Relaxed structures from a DFT study of the reaction O-Zr(NEtMe)2(OH)* + H2O → O-Zr(NEtMe)(OH)2* + HNEtMe (co-reactant's ligand exchange; following O-H* + Zr(NEtMe)4 → O-Zr(NEtMe)3* + HNEtMe and then O-Zr(NEtMe)3* + H2O → O-Zr(NEtMe)2(OH)* + HNEtMe; the grafted Zr is bonded to one O and one OH of the surface) on α-cristobalite SiO2(101) with 4.9 single silanols per nm²

They can include metastable forms, forms that only their symmetry keeps from distorting, and reference structures, such as a clean host or a free molecule. Many lattices were held, and may come from another functional. Learned potentials proposed many of the starting structures, and made any amorphous part.

A slab (9 C, 39 H, 3 N, 64 O, 32 Si and 1 Zr atoms), relaxed in r2SCAN+rVV10 with the first 40 atoms held:
148
Lattice="12.8567 0 0 -2.0524 12.6918 0 0 0 25" pbc="T T F"
H 7.08 2.814 6
H 3.353 5.987 6
H -0.375 9.16 6
H 8.755 12.333 6
H 1.73 0.184 6.474
H 10.859 3.357 6.474
H 7.132 6.53 6.474
H 3.405 9.703 6.474
O 5.86 1.102 7.332
O 2.133 4.275 7.332
O 11.262 7.448 7.332
O 7.535 10.621 7.332
Si 6.589 2.542 7.355
Si 2.862 5.715 7.355
Si -0.866 8.888 7.355
Si 8.264 12.061 7.355
Si 2.254 0.295 7.843
O 9.267 0.518 7.774
Si 11.383 3.467 7.843
O 5.539 3.691 7.774
Si 7.656 6.64 7.843
O 1.812 6.864 7.774
Si 3.929 9.813 7.843
O 10.941 10.037 7.774
O 0 2.816 7.898
O 9.129 5.989 7.898
O 5.402 9.162 7.898
O 1.675 12.335 7.898
Si 5.232 0.017 8.345
O 2.383 1.84 8.29
Si 1.505 3.19 8.345
O 11.512 5.013 8.29
Si 10.634 6.363 8.345
O 7.785 8.186 8.29
Si 6.907 9.536 8.345
O 4.058 11.358 8.29
O 7.806 2.577 8.414
O 4.078 5.75 8.414
O 0.351 8.923 8.414
O 9.481 12.096 8.414
Si 9.107 1.72 8.852
O 10.408 2.677 8.866
Si 5.379 4.893 8.851
O 6.681 5.85 8.865
Si 1.652 8.063 8.851
O 2.953 9.021 8.866
Si 10.781 11.238 8.853
O -0.775 12.195 8.866
O 5.22 0.681 9.816
O 1.529 3.824 9.827
O 10.66 7.003 9.825
O 6.912 10.182 9.827
O 5.195 4.318 10.349
O 1.467 7.45 10.334
O 10.58 10.663 10.349
O 8.929 1.146 10.355
O 0.077 2.155 11.248
O 9.195 5.331 11.228
O 5.458 8.513 11.236
O 1.71 11.711 11.215
Si 4.539 0.437 11.259
Si 0.859 3.577 11.27
Si 9.981 6.749 11.26
Si 6.252 9.922 11.272
O 3.551 1.65 11.647
O -0.168 4.787 11.589
O 8.953 7.949 11.59
O 5.229 11.117 11.648
Si 9.407 1.361 11.889
Si 5.663 4.537 11.885
Si 1.93 7.694 11.868
Si 11.073 10.853 11.883
O 7.131 3.917 12.148
O -0.317 10.232 12.107
O 10.872 0.749 12.161
O 3.4 7.082 12.151
O 2.057 9.265 12.185
O 5.743 0.455 12.349
O 9.511 2.924 12.277
O 5.795 6.105 12.253
O -1.672 12.416 12.278
Si 12.426 1.115 12.391
O 1.998 3.608 12.413
Si 8.677 4.302 12.376
O 11.132 6.766 12.397
Si 4.945 7.471 12.376
O 7.417 9.942 12.394
Si 1.232 10.649 12.362
Si -0.391 5.91 12.737
Si 8.738 9.073 12.739
Si 5.004 12.298 12.724
O 8.343 0.574 12.827
Si 3.334 2.773 12.812
O 4.606 3.781 12.838
O 0.87 6.92 12.821
O 10.012 10.062 12.821
O 8.906 5.001 13.835
O 5.181 8.154 13.841
O 1.546 11.286 13.787
O -0.195 1.796 13.855
H 0.716 1.773 14.189
H 6.113 1.822 14.206
H 9.816 4.962 14.166
O -0.725 5.187 14.16
H 6.099 8.143 14.15
O 8.389 8.349 14.159
O 4.629 11.677 14.204
O 3.03 2.131 14.253
H -0.339 4.316 14.31
H 8.739 7.46 14.296
H 4.985 10.814 14.457
H 2.616 8.673 14.753
H 3.75 1.764 14.885
H -1.077 10.371 15.049
H 1.795 0.035 15.101
H 10.454 11.533 15.228
C 6.075 1.925 15.291
H 5.937 2.997 15.495
Zr 2.438 11.773 15.519
H 7.054 1.632 15.699
C -1.521 11.113 15.72
C 2.304 8.489 15.785
N 4.979 1.138 15.859
H 2.16 7.412 15.898
H 1.336 8.977 15.95
C -0.51 12.21 16.035
H 4.306 8.483 16.576
N 3.543 10.439 16.62
H 10.998 10.598 16.623
N 0.726 11.728 16.641
H 1.077 0.275 16.692
C 3.352 9.008 16.755
H 4.002 3.509 16.857
H 2.754 2.282 17.102
H 5.575 10.487 17.235
C 4.767 1.519 17.27
H 4.722 12.035 17.33
C 3.735 2.625 17.443
C 4.602 10.952 17.466
H 5.73 1.831 17.702
H 3.059 8.766 17.792
H 4.444 0.647 17.853
C 0.556 11.273 18.003
H -0.148 10.432 18.086
H 1.514 10.94 18.41
H 3.652 2.922 18.492
H 4.401 10.773 18.534
H 0.173 12.081 18.65

A slab (6 C, 32 H, 2 N, 65 O, 32 Si and 1 Zr atoms), relaxed in r2SCAN+rVV10 with the first 40 atoms held:
138
Lattice="12.8567 0 0 -2.0524 12.6918 0 0 0 25" pbc="T T F"
H 7.08 2.814 6
H 3.353 5.987 6
H -0.375 9.16 6
H 8.755 12.333 6
H 1.73 0.184 6.474
H 10.859 3.357 6.474
H 7.132 6.53 6.474
H 3.405 9.703 6.474
O 5.86 1.102 7.332
O 2.133 4.275 7.332
O 11.262 7.448 7.332
O 7.535 10.621 7.332
Si 6.589 2.542 7.355
Si 2.862 5.715 7.355
Si -0.866 8.888 7.355
Si 8.264 12.061 7.355
Si 2.254 0.295 7.843
O 9.267 0.518 7.774
Si 11.383 3.467 7.843
O 5.539 3.691 7.774
Si 7.656 6.64 7.843
O 1.812 6.864 7.774
Si 3.929 9.813 7.843
O 10.941 10.037 7.774
O 0 2.816 7.898
O 9.129 5.989 7.898
O 5.402 9.162 7.898
O 1.675 12.335 7.898
Si 5.232 0.017 8.345
O 2.383 1.84 8.29
Si 1.505 3.19 8.345
O 11.512 5.013 8.29
Si 10.634 6.363 8.345
O 7.785 8.186 8.29
Si 6.907 9.536 8.345
O 4.058 11.358 8.29
O 7.806 2.577 8.414
O 4.078 5.75 8.414
O 0.351 8.923 8.414
O 9.481 12.096 8.414
Si 9.108 1.72 8.853
O 10.408 2.677 8.866
Si 5.379 4.893 8.852
O 6.681 5.85 8.864
Si 1.651 8.062 8.85
O 2.952 9.021 8.865
Si 10.78 11.238 8.854
O -0.774 12.193 8.866
O 5.216 0.661 9.827
O 1.522 3.838 9.819
O 10.662 7.014 9.82
O 6.916 10.187 9.823
O 1.467 7.435 10.327
O 10.572 10.662 10.348
O 8.938 1.148 10.359
O 5.202 4.317 10.351
O 9.2 5.35 11.221
O 5.442 8.541 11.233
Si 4.552 0.455 11.285
O 0.093 2.164 11.25
Si 0.856 3.596 11.263
Si 9.983 6.768 11.255
Si 6.249 9.944 11.267
O 1.713 11.735 11.297
O 3.567 1.682 11.646
O -0.184 4.794 11.585
O 8.957 7.971 11.584
O 5.24 11.155 11.629
Si 9.421 1.375 11.891
Si 5.678 4.554 11.881
Si 1.935 7.683 11.858
Si 11.071 10.854 11.88
O 7.146 3.935 12.148
O 3.406 7.075 12.142
O -0.323 10.218 12.091
O 10.886 0.765 12.168
O 5.812 6.127 12.227
O 2.061 9.257 12.156
O 9.526 2.941 12.263
O -1.66 12.419 12.263
O 5.761 0.495 12.371
Si 12.445 1.12 12.392
O 2.009 3.655 12.39
Si 8.693 4.319 12.372
O 11.136 6.788 12.392
Si 4.947 7.483 12.366
O 7.411 9.955 12.393
Si 1.221 10.623 12.387
Si -0.396 5.921 12.732
Si 8.735 9.088 12.739
Si 5.016 12.32 12.723
O 8.356 0.596 12.839
Si 3.337 2.817 12.795
O 4.622 3.806 12.845
O 0.877 6.915 12.817
O 10.007 10.079 12.83
O 8.932 5.015 13.829
O 5.181 8.16 13.833
O -0.161 1.794 13.855
O 1.495 11.163 13.858
H 0.757 1.791 14.171
O 2.996 2.192 14.238
H 9.845 4.982 14.154
O -0.744 5.204 14.156
H 6.097 8.137 14.15
O 8.38 8.356 14.153
O 4.658 11.658 14.191
H -0.333 4.349 14.333
H 8.739 7.471 14.293
H 5.021 10.787 14.405
H 3.725 1.768 14.777
H 2.524 8.524 14.786
H -1.077 10.614 15.116
H 5.743 1.308 15.256
H 2.031 0.178 15.396
H 10.587 11.895 15.398
O 4.908 0.926 15.544
Zr 2.458 11.622 15.553
C 2.29 8.362 15.842
C -1.446 11.335 15.851
H 2.118 7.292 15.981
H 1.354 8.883 16.076
C -0.324 12.279 16.272
H 4.349 8.301 16.457
N 3.648 10.278 16.55
C 3.431 8.853 16.716
H 11.007 10.78 16.702
N 0.855 11.598 16.8
H 5.741 10.286 16.924
H 1.357 0.316 17.012
H 4.929 11.845 17.142
C 4.809 10.762 17.271
H 3.221 8.626 17.776
H -0.098 10.16 18.047
C 0.643 10.972 18.086
H 4.73 10.569 18.352
H 1.58 10.548 18.452
H 0.287 11.703 18.829

A slab (6 C, 32 H, 2 N, 65 O, 32 Si and 1 Zr atoms), relaxed in r2SCAN+rVV10 with the first 40 atoms held:
138
Lattice="12.8567 0 0 -2.0524 12.6918 0 0 0 25" pbc="T T F"
H 7.08 2.814 6
H 3.353 5.987 6
H -0.375 9.16 6
H 8.755 12.333 6
H 1.73 0.184 6.474
H 10.859 3.357 6.474
H 7.132 6.53 6.474
H 3.405 9.703 6.474
O 5.86 1.102 7.332
O 2.133 4.275 7.332
O 11.262 7.448 7.332
O 7.535 10.621 7.332
Si 6.589 2.542 7.355
Si 2.862 5.715 7.355
Si -0.866 8.888 7.355
Si 8.264 12.061 7.355
Si 2.254 0.295 7.843
O 9.267 0.518 7.774
Si 11.383 3.467 7.843
O 5.539 3.691 7.774
Si 7.656 6.64 7.843
O 1.812 6.864 7.774
Si 3.929 9.813 7.843
O 10.941 10.037 7.774
O 0 2.816 7.898
O 9.129 5.989 7.898
O 5.402 9.162 7.898
O 1.675 12.335 7.898
Si 5.232 0.017 8.345
O 2.383 1.84 8.29
Si 1.505 3.19 8.345
O 11.512 5.013 8.29
Si 10.634 6.363 8.345
O 7.785 8.186 8.29
Si 6.907 9.536 8.345
O 4.058 11.358 8.29
O 7.806 2.577 8.414
O 4.078 5.75 8.414
O 0.351 8.923 8.414
O 9.481 12.096 8.414
Si 1.651 8.062 8.85
Si 9.108 1.72 8.853
O 10.408 2.678 8.866
Si 5.379 4.893 8.852
O 6.68 5.85 8.864
O 2.952 9.022 8.865
Si 10.779 11.237 8.854
O -0.774 12.193 8.866
O 5.22 0.665 9.825
O 1.52 3.839 9.819
O 10.663 7.014 9.819
O 6.916 10.189 9.823
O 1.469 7.436 10.327
O 10.567 10.662 10.348
O 8.94 1.148 10.359
O 5.201 4.316 10.35
O 9.198 5.354 11.222
O 5.446 8.542 11.234
Si 4.553 0.457 11.282
O 0.094 2.165 11.252
Si 0.856 3.597 11.263
Si 9.985 6.77 11.256
Si 6.251 9.945 11.267
O 1.715 11.737 11.287
O 3.568 1.683 11.642
O -0.183 4.795 11.588
O 8.962 7.976 11.583
O 5.241 11.156 11.631
Si 9.422 1.376 11.891
Si 5.678 4.552 11.881
Si 1.937 7.686 11.857
Si 11.072 10.854 11.878
O 7.146 3.934 12.146
O 3.408 7.08 12.143
O -0.321 10.219 12.078
O 10.888 0.768 12.171
O 5.812 6.125 12.225
O 2.062 9.261 12.154
O 9.527 2.944 12.26
O -1.659 12.419 12.261
O 5.76 0.495 12.37
Si 12.448 1.121 12.395
O 2.012 3.658 12.387
Si 8.692 4.321 12.371
O 11.137 6.788 12.392
Si 4.951 7.483 12.366
O 7.415 9.959 12.391
Si 1.22 10.627 12.378
Si -0.393 5.923 12.734
Si 8.738 9.091 12.739
Si 5.017 12.322 12.723
O 8.356 0.599 12.839
Si 3.337 2.816 12.792
O 4.623 3.803 12.846
O 0.88 6.918 12.816
O 10.012 10.081 12.835
O 8.93 5.014 13.829
O 5.19 8.157 13.833
O 1.49 11.176 13.847
O -0.152 1.793 13.858
H 6.107 8.137 14.146
H 0.768 1.795 14.167
O 2.989 2.186 14.232
H 9.842 4.978 14.157
O -0.738 5.211 14.16
O 8.377 8.358 14.151
O 4.657 11.664 14.192
H -0.322 4.36 14.343
H 8.745 7.478 14.298
H 5.027 10.798 14.413
H 2.515 8.587 14.711
H 3.718 1.764 14.773
H 5.74 1.317 15.231
H -0.141 12.679 15.282
O 4.91 0.939 15.538
Zr 2.449 11.635 15.542
C 2.272 8.383 15.758
H 2.102 7.309 15.854
H 1.33 8.891 16.002
H -1.19 11.75 16.339
C -0.304 12.408 16.336
H 4.324 8.302 16.393
N 3.621 10.276 16.538
H 0.589 1.505 16.707
C 3.403 8.847 16.659
N 0.856 11.657 16.805
H 5.706 10.275 16.956
C 1.454 0.984 17.13
H 2.312 1.66 17.105
H 4.889 11.831 17.186
C 4.767 10.745 17.293
H 3.182 8.588 17.709
H -0.249 10.349 18.041
C 0.641 10.998 18.074
H 1.224 0.759 18.175
H 1.506 10.379 18.323
H 4.664 10.532 18.368
H 0.495 11.709 18.899

A slab (6 C, 32 H, 2 N, 65 O, 32 Si and 1 Zr atoms), relaxed in r2SCAN+rVV10 with the first 40 atoms held:
138
Lattice="12.8567 0 0 -2.0524 12.6918 0 0 0 25" pbc="T T F"
H 7.08 2.814 6
H 3.353 5.987 6
H -0.375 9.16 6
H 8.755 12.333 6
H 1.73 0.184 6.474
H 10.859 3.357 6.474
H 7.132 6.53 6.474
H 3.405 9.703 6.474
O 5.86 1.102 7.332
O 2.133 4.275 7.332
O 11.262 7.448 7.332
O 7.535 10.621 7.332
Si 6.589 2.542 7.355
Si 2.862 5.715 7.355
Si -0.866 8.888 7.355
Si 8.264 12.061 7.355
Si 2.254 0.295 7.843
O 9.267 0.518 7.774
Si 11.383 3.467 7.843
O 5.539 3.691 7.774
Si 7.656 6.64 7.843
O 1.812 6.864 7.774
Si 3.929 9.813 7.843
O 10.941 10.037 7.774
O 0 2.816 7.898
O 9.129 5.989 7.898
O 5.402 9.162 7.898
O 1.675 12.335 7.898
Si 5.232 0.017 8.345
O 2.383 1.84 8.29
Si 1.505 3.19 8.345
O 11.512 5.013 8.29
Si 10.634 6.363 8.345
O 7.785 8.186 8.29
Si 6.907 9.536 8.345
O 4.058 11.358 8.29
O 7.806 2.577 8.414
O 4.078 5.75 8.414
O 0.351 8.923 8.414
O 9.481 12.096 8.414
Si 9.107 1.719 8.854
O 10.408 2.677 8.866
Si 5.379 4.893 8.851
O 6.681 5.85 8.864
Si 1.651 8.063 8.852
O 2.952 9.022 8.865
Si 10.779 11.237 8.852
O -0.775 12.192 8.866
O 5.219 0.663 9.826
O 1.525 3.83 9.824
O 10.662 7.013 9.82
O 6.923 10.193 9.82
O 5.202 4.319 10.35
O 1.472 7.45 10.337
O 10.56 10.659 10.344
O 8.933 1.146 10.359
O 9.214 5.339 11.225
O 5.451 8.535 11.212
Si 4.553 0.45 11.282
O 0.085 2.163 11.255
Si 0.86 3.589 11.269
Si 9.989 6.762 11.258
Si 6.252 9.941 11.258
O 1.713 11.73 11.28
O 3.569 1.676 11.645
O -0.169 4.796 11.59
O 8.957 7.959 11.59
O 5.235 11.145 11.619
Si 9.412 1.363 11.894
Si 5.679 4.554 11.88
Si 1.94 7.695 11.869
Si 11.065 10.849 11.872
O 7.147 3.936 12.143
O -0.328 10.211 12.067
O 10.879 0.754 12.165
O 5.812 6.126 12.229
O 3.413 7.09 12.15
O 2.059 9.266 12.187
O 9.519 2.928 12.273
O -1.664 12.414 12.256
O 5.758 0.483 12.37
Si 12.438 1.112 12.39
O 2.009 3.636 12.401
Si 8.695 4.312 12.374
O 11.145 6.789 12.39
Si 4.958 7.489 12.357
O 7.412 9.951 12.386
Si 1.208 10.633 12.379
Si -0.387 5.923 12.736
Si 8.733 9.083 12.737
Si 5.009 12.301 12.723
O 8.349 0.579 12.84
Si 3.346 2.806 12.798
O 4.624 3.804 12.842
O 0.886 6.918 12.827
O 10.008 10.072 12.829
O 8.931 5.01 13.831
O 5.214 8.183 13.814
O 1.445 11.206 13.843
O -0.172 1.778 13.858
H 6.133 8.16 14.122
H 0.743 1.767 14.177
O 3.023 2.177 14.244
H 9.844 4.976 14.157
O -0.743 5.21 14.159
O 8.371 8.357 14.154
O 4.65 11.615 14.179
H 8.732 7.474 14.3
H 4.947 10.706 14.335
H -0.316 4.367 14.353
H 3.749 1.749 14.78
H -1.195 10.798 15.11
H 5.756 1.255 15.392
H 2.066 0.268 15.548
H 1.878 8.928 15.532
H 10.566 12.136 15.502
O 4.899 0.871 15.596
H 3.422 8.065 15.56
Zr 2.413 11.577 15.557
C -1.505 11.487 15.901
C 2.793 8.767 16.122
N 3.475 10.031 16.367
C -0.315 12.316 16.377
H 5.44 9.31 16.601
H 10.917 10.9 16.714
H 5.513 11.841 16.651
N 0.824 11.521 16.822
H 2.484 8.286 17.062
H 1.424 0.311 17.181
C 4.682 9.897 17.151
C 5.25 11.253 17.536
H -0.198 10.022 17.936
C 0.584 10.787 18.045
H 4.465 9.317 18.064
H 6.154 11.143 18.139
H 4.521 11.823 18.124
H 1.5 10.285 18.363
H 0.269 11.463 18.856

A slab (6 C, 32 H, 2 N, 65 O, 32 Si and 1 Zr atoms), relaxed in r2SCAN+rVV10 with the first 40 atoms held:
138
Lattice="12.8567 0 0 -2.0524 12.6918 0 0 0 25" pbc="T T F"
H 7.08 2.814 6
H 3.353 5.987 6
H -0.375 9.16 6
H 8.755 12.333 6
H 1.73 0.184 6.474
H 10.859 3.357 6.474
H 7.132 6.53 6.474
H 3.405 9.703 6.474
O 5.86 1.102 7.332
O 2.133 4.275 7.332
O 11.262 7.448 7.332
O 7.535 10.621 7.332
Si 6.589 2.542 7.355
Si 2.862 5.715 7.355
Si -0.866 8.888 7.355
Si 8.264 12.061 7.355
Si 2.254 0.294 7.843
O 9.266 0.518 7.774
Si 11.383 3.467 7.843
O 5.539 3.691 7.774
Si 7.656 6.64 7.843
O 1.812 6.864 7.774
Si 3.929 9.813 7.843
O 10.942 10.037 7.774
O 0 2.816 7.898
O 9.129 5.989 7.898
O 5.402 9.162 7.898
O 1.675 12.335 7.898
Si 5.232 0.017 8.345
O 2.383 1.84 8.29
Si 1.505 3.19 8.345
O 11.512 5.013 8.29
Si 10.634 6.363 8.345
O 7.785 8.186 8.29
Si 6.907 9.536 8.345
O 4.058 11.358 8.29
O 7.806 2.577 8.414
O 4.078 5.75 8.414
O 0.351 8.923 8.414
O 9.48 12.096 8.414
Si 1.652 8.063 8.85
Si 9.108 1.719 8.853
O 10.408 2.677 8.867
Si 5.38 4.893 8.852
O 6.68 5.851 8.865
O 2.952 9.022 8.866
Si 10.78 11.238 8.853
O -0.774 12.194 8.867
O 5.217 0.665 9.826
O 1.522 3.839 9.82
O 10.659 7.014 9.821
O 6.919 10.192 9.822
O 1.47 7.439 10.328
O 10.575 10.659 10.347
O 8.939 1.141 10.356
O 5.204 4.317 10.351
O 9.192 5.367 11.237
O 5.443 8.551 11.233
Si 4.551 0.466 11.284
O 0.08 2.184 11.259
Si 0.853 3.61 11.265
Si 9.982 6.781 11.26
Si 6.248 9.954 11.264
O 1.708 11.749 11.3
O 3.569 1.695 11.641
O -0.176 4.817 11.583
O 8.963 7.991 11.588
O 5.238 11.166 11.622
Si 9.421 1.376 11.887
Si 5.679 4.559 11.882
Si 1.94 7.696 11.857
Si 11.076 10.864 11.876
O 3.409 7.086 12.147
O 2.066 9.271 12.149
O -0.321 10.225 12.096
O 10.884 0.765 12.173
O 9.528 2.945 12.244
O 7.144 3.938 12.157
O 5.814 6.133 12.22
O -1.653 12.432 12.243
O 5.76 0.504 12.37
Si 12.443 1.126 12.392
O 2.007 3.664 12.393
Si 8.693 4.32 12.377
O 11.136 6.802 12.395
Si 4.953 7.49 12.365
O 7.409 9.971 12.392
Si 1.223 10.634 12.389
Si -0.392 5.94 12.733
Si 8.736 9.11 12.739
Si 5.015 12.328 12.719
O 8.354 0.605 12.838
Si 3.337 2.826 12.793
O 4.62 3.818 12.846
O 0.88 6.936 12.821
O 10.008 10.101 12.832
O 8.937 4.988 13.844
O 5.192 8.163 13.833
O -0.16 1.78 13.864
O 1.499 11.169 13.861
H 6.109 8.142 14.146
H 0.761 1.782 14.172
O 2.999 2.195 14.235
H 9.853 4.961 14.159
O -0.74 5.224 14.157
O 8.374 8.389 14.157
O 4.659 11.661 14.185
H 8.79 7.54 14.345
H -0.294 4.394 14.36
H 5.021 10.788 14.394
H 3.729 1.771 14.771
H 2.525 8.547 14.769
H -1.058 10.647 15.112
H 5.747 1.322 15.264
H 2.06 0.199 15.44
H 10.614 11.929 15.418
O 4.912 0.932 15.54
Zr 2.473 11.625 15.551
C 2.304 8.366 15.826
H 2.143 7.293 15.947
C -1.424 11.354 15.861
H 1.367 8.876 16.078
C -0.295 12.281 16.303
H 4.369 8.302 16.422
N 3.666 10.277 16.536
C 3.453 8.851 16.693
H 11.024 10.784 16.7
N 0.881 11.583 16.813
H 5.763 10.292 16.891
H 1.39 0.303 17.06
H 4.945 11.847 17.127
C 4.831 10.762 17.25
H 3.252 8.616 17.753
H -0.082 10.135 18.038
C 0.671 10.935 18.088
H 4.761 10.56 18.33
H 1.606 10.49 18.437
H 0.331 11.655 18.849

A slab (6 C, 32 H, 2 N, 65 O, 32 Si and 1 Zr atoms), relaxed in r2SCAN+rVV10 with the first 40 atoms held:
138
Lattice="12.8567 0 0 -2.0524 12.6918 0 0 0 27.5" pbc="T T F"
H 7.08 2.814 6
H 3.353 5.987 6
H -0.375 9.16 6
H 8.755 12.333 6
H 1.73 0.184 6.474
H 10.859 3.357 6.474
H 7.132 6.53 6.474
H 3.405 9.703 6.474
O 5.86 1.102 7.332
O 2.133 4.275 7.332
O 11.262 7.448 7.332
O 7.535 10.621 7.332
Si 6.589 2.542 7.355
Si 2.862 5.715 7.355
Si -0.866 8.888 7.355
Si 8.264 12.061 7.355
Si 2.254 0.295 7.843
O 9.267 0.518 7.773
Si 11.383 3.467 7.843
O 5.539 3.691 7.773
Si 7.656 6.64 7.843
O 1.812 6.864 7.773
Si 3.929 9.813 7.843
O 10.941 10.037 7.773
O 0 2.816 7.898
O 9.129 5.989 7.898
O 5.402 9.162 7.898
O 1.675 12.335 7.898
Si 5.232 0.017 8.345
O 2.383 1.84 8.29
Si 1.505 3.19 8.345
O 11.512 5.013 8.29
Si 10.634 6.363 8.345
O 7.785 8.186 8.29
Si 6.907 9.536 8.345
O 4.058 11.358 8.29
O 7.806 2.577 8.414
O 4.078 5.75 8.414
O 0.351 8.923 8.414
O 9.481 12.096 8.414
Si 1.651 8.062 8.849
Si 9.108 1.72 8.854
O 10.408 2.677 8.866
Si 5.379 4.893 8.851
O 6.681 5.851 8.865
O 2.952 9.022 8.866
Si 10.78 11.238 8.854
O -0.774 12.193 8.866
O 5.216 0.661 9.827
O 1.523 3.837 9.82
O 10.662 7.013 9.82
O 6.918 10.188 9.823
O 1.469 7.436 10.327
O 10.574 10.662 10.349
O 8.938 1.147 10.359
O 5.2 4.319 10.351
O 9.198 5.354 11.227
O 5.445 8.543 11.233
Si 4.553 0.457 11.287
O 0.092 2.168 11.255
Si 0.856 3.599 11.264
Si 9.984 6.771 11.258
Si 6.251 9.945 11.267
O 1.712 11.739 11.301
O 3.569 1.685 11.645
O -0.181 4.798 11.585
O 8.96 7.975 11.587
O 5.241 11.156 11.628
Si 9.42 1.375 11.891
Si 5.677 4.555 11.881
Si 1.937 7.687 11.857
Si 11.073 10.857 11.88
O 7.144 3.934 12.148
O 3.408 7.079 12.142
O -0.322 10.22 12.094
O 10.885 0.766 12.17
O 5.813 6.128 12.228
O 2.062 9.26 12.154
O 9.525 2.942 12.261
O -1.659 12.422 12.261
O 5.763 0.496 12.371
Si 12.444 1.121 12.394
O 2.01 3.657 12.391
Si 8.69 4.319 12.373
O 11.137 6.789 12.394
Si 4.95 7.485 12.366
O 7.412 9.959 12.394
Si 1.223 10.626 12.391
Si -0.393 5.925 12.734
Si 8.737 9.093 12.741
Si 5.018 12.32 12.724
O 8.357 0.597 12.84
Si 3.338 2.818 12.795
O 4.622 3.808 12.847
O 0.879 6.92 12.817
O 10.009 10.085 12.832
O 8.926 5.009 13.834
O 5.185 8.162 13.833
O -0.161 1.791 13.86
O 1.5 11.162 13.863
H 6.101 8.142 14.148
H 0.758 1.789 14.172
O 2.996 2.192 14.237
H 9.838 4.974 14.16
O -0.737 5.208 14.158
O 8.381 8.364 14.156
O 4.662 11.655 14.191
H -0.322 4.355 14.336
H 8.745 7.481 14.3
H 5.023 10.782 14.401
H 3.725 1.768 14.774
H 2.536 8.541 14.769
H -1.075 10.633 15.122
H 5.747 1.306 15.255
H 2.048 0.189 15.414
H 10.6 11.924 15.404
O 4.912 0.925 15.544
Zr 2.465 11.62 15.559
C 2.298 8.366 15.823
H 2.125 7.295 15.948
C -1.44 11.354 15.859
H 1.361 8.885 16.058
C -0.31 12.286 16.286
H 4.354 8.297 16.448
N 3.652 10.274 16.555
C 3.435 8.847 16.707
H 11.005 10.8 16.705
N 0.864 11.594 16.808
H 5.743 10.287 16.942
H 1.376 0.321 17.031
H 4.922 11.841 17.169
C 4.806 10.756 17.288
H 3.22 8.612 17.764
H -0.09 10.142 18.04
C 0.647 10.958 18.088
H 4.72 10.552 18.367
H 1.585 10.535 18.456
H 0.284 11.682 18.835

A slab (6 C, 34 H, 2 N, 66 O, 32 Si and 1 Zr atoms), relaxed in r2SCAN+rVV10 with the first 40 atoms held:
141
Lattice="12.8567 0 0 -2.0524 12.6918 0 0 0 27.5" pbc="T T F"
H 7.08 2.814 6
H 3.353 5.987 6
H -0.375 9.16 6
H 8.755 12.333 6
H 1.73 0.184 6.474
H 10.859 3.357 6.474
H 7.132 6.53 6.474
H 3.405 9.703 6.474
O 5.86 1.102 7.332
O 2.133 4.275 7.332
O 11.262 7.448 7.332
O 7.535 10.621 7.332
Si 6.589 2.542 7.355
Si 2.862 5.715 7.355
Si -0.866 8.888 7.355
Si 8.264 12.061 7.355
Si 2.254 0.295 7.843
O 9.267 0.518 7.773
Si 11.383 3.467 7.843
O 5.539 3.691 7.773
Si 7.656 6.64 7.843
O 1.812 6.864 7.773
Si 3.929 9.813 7.843
O 10.941 10.037 7.773
O 0 2.816 7.898
O 9.129 5.989 7.898
O 5.402 9.162 7.898
O 1.675 12.335 7.898
Si 5.232 0.017 8.345
O 2.383 1.84 8.29
Si 1.505 3.19 8.345
O 11.512 5.013 8.29
Si 10.634 6.363 8.345
O 7.785 8.186 8.29
Si 6.907 9.536 8.345
O 4.058 11.358 8.29
O 7.806 2.577 8.414
O 4.078 5.75 8.414
O 0.351 8.923 8.414
O 9.481 12.096 8.414
Si 5.382 4.895 8.842
Si 10.773 11.235 8.847
Si 9.11 1.721 8.851
O 10.41 2.678 8.866
O 6.681 5.853 8.865
Si 1.651 8.062 8.85
O 2.95 9.024 8.867
O -0.774 12.186 8.871
O 5.226 0.64 9.845
O 1.525 3.788 9.845
O 10.704 7.022 9.812
O 6.894 10.202 9.823
O 5.222 4.29 10.328
O 1.485 7.43 10.329
O 10.497 10.641 10.323
O 8.948 1.15 10.354
O 9.306 5.289 11.179
Si 10.045 6.728 11.246
O 5.482 8.535 11.246
Si 4.605 0.408 11.321
Si 0.913 3.545 11.317
Si 6.281 9.941 11.293
O 1.735 11.703 11.305
O 0.157 2.114 11.36
O 8.978 7.89 11.579
O 3.621 1.627 11.731
O -0.12 4.743 11.655
Si 5.762 4.545 11.831
Si 11.072 10.76 11.828
O 5.279 11.121 11.751
Si 9.472 1.347 11.876
Si 1.99 7.657 11.851
O -0.319 10.094 11.878
O 10.929 0.692 12.102
O 7.226 3.906 12.069
O 3.46 7.041 12.112
O 5.899 6.117 12.153
O 2.103 9.235 12.161
O 9.618 2.91 12.268
Si 8.769 4.279 12.332
Si 1.176 10.552 12.302
O -1.62 12.307 12.269
O 5.787 0.402 12.427
Si 12.481 1.009 12.426
O 2.092 3.622 12.422
O 11.196 6.764 12.383
Si 5.005 7.448 12.353
O 7.489 9.924 12.367
Si 8.768 9.011 12.728
O 8.404 0.618 12.839
Si 3.449 2.829 12.814
O 4.719 3.821 12.818
Si -0.338 5.91 12.758
O 0.94 6.898 12.827
O 10.072 9.967 12.832
Si 5.089 12.304 12.841
O 8.962 5.014 13.781
O 5.213 8.044 13.847
O 1.211 11.078 13.812
O -0.13 1.575 13.93
H 9.862 4.984 14.138
H 6.13 8.175 14.13
O 8.398 8.263 14.13
O -0.695 5.248 14.207
H 8.635 7.326 14.186
O 3.377 2.321 14.345
H -0.221 4.445 14.447
O 4.964 11.832 14.388
H 0.516 1.089 14.474
H 2.726 8.865 14.499
H 2.685 1.716 14.756
H 4.3 11.21 14.752
H -0.685 8.577 14.894
H 4.53 1.433 15.101
H 5.764 0.421 15.275
H 10.478 8.618 15.401
H -1.353 10.887 15.448
H 2.894 7.452 15.53
C 2.577 8.498 15.516
O 2.07 0.546 15.622
O 4.886 0.663 15.621
H 1.51 8.534 15.75
C -1.352 8.761 15.742
Zr 1.372 11.593 15.695
H 4.472 9.13 16.287
C -1.174 10.181 16.273
H 1.646 0.845 16.433
H -1.143 8.011 16.51
C 3.404 9.302 16.5
N 3.149 10.748 16.477
N 0.144 10.446 16.848
H 10.905 10.399 17.025
H 5.101 11.248 17.152
C 4.046 11.38 17.438
H 3.238 8.922 17.523
H 3.855 12.45 17.527
H 0.43 8.673 17.988
C 0.377 9.766 18.102
H 3.927 10.931 18.437
H 1.324 10.094 18.538
H -0.424 9.981 18.826
